DFT results

Compound & Symmetry & Functional & Energy of formation [eV/atom] \\
\hline
cobalt gold germanide Co18Au20Ge3 & P3 & DFT-r2SCAN & 0.05 \\